First-principles data

compound	system	method	remark	result
amorphous InGaZnO4 (cooled at 3 K/ps)	O atom (bonded to 2 Ga and 2 Zn; to 1 In, 2 Ga and 1 Zn without the defect; 3.67 Å from the defect) at interstitial H (charge +1; as a hydroxyl; nearest metals In at 2.6 Å, Zn at 2.6 Å, In at 2.6 Å, Ga at 2.7 Å and Zn at 2.9 Å)	HSE06 on r²SCAN geometries	such values missed their lab check; a learned potential made the glass; includes a lasting rearrangement of the glass	NQCC C_Q for ¹⁷O 3.68 MHz
hydroxylated (-111) face of monoclinic-phase HfO2 with singly coordinated OH at 2.3 nm⁻² and bridging OH at 2.3 nm⁻²	band of the umbrella of CH3 bonded to Si (3 modes per cell) at the reacting site after the step O-H* + SiMe3Cl → O-SiMe3* + HCl, slab model with a cell area of 1.3 nm²	rev-vdW-DF2	such values missed their lab check in r2SCAN+rVV10; the product may have lower forms	intensity-weighted mean harmonic frequency 1227 1/cm